First-principles data

- TaWSe4 (P-6m2, #187), -0.75% uniaxial strain along [11-20]: PBE+D3(BJ) avg. transverse strain ε_T 0.185 %
- Zr4Al3C6 (P63/mmc, #194), +1% uniaxial strain along [11-20]: r²SCAN avg. transverse strain ε_T -0.203 %
- NiAs-type nickel bismuthide, -1% uniaxial strain along [0001]: r²SCAN avg. transverse strain ε_T 0.375 %
- ordered Mo0.5W0.5N (P-3m1, #164), -2.4% uniaxial strain along [0001]: GGA-PBE avg. transverse strain ε_T 0.728 %
- ScGe2SbTe5 (P3m1, #156), +0.8% uniaxial strain along [1-100]: rev-vdW-DF2 avg. transverse strain ε_T -0.219 %
- Ta3AlC2 (P63/mmc, #194), +3% uniaxial strain along [0001]: DFT-LDA avg. transverse strain ε_T -0.642 %
- NbWS2Se2 (P-6m2, #187), +1.5% uniaxial strain along [0001]: PBE+D3(BJ) avg. transverse strain ε_T -0.063 %
- PtSi5C5Sn (P3m1, #156), +1.6% uniaxial strain along [1-100]: GGA-PBEsol avg. transverse strain ε_T -0.322 %
- Hf3Zr2N5 (R-3m), -3% uniaxial strain along [010]: GGA-PBE avg. transverse strain ε_T 0.836 %
- Pt3S2Se4 (P-3m1, #164), -0.75% uniaxial strain along [11-20]: PBE+D3(BJ) avg. transverse strain ε_T 0.315 %
- NaLaHf2O6 (I-42m, #121), +2% uniaxial strain along [001]: GGA-PBEsol avg. transverse strain ε_T -0.525 %
- ordered Ba0.5Sr0.5TiO3 (P4/mmm, #123), -0.8% uniaxial strain along [001]: GGA-PBE avg. transverse strain ε_T 0.209 %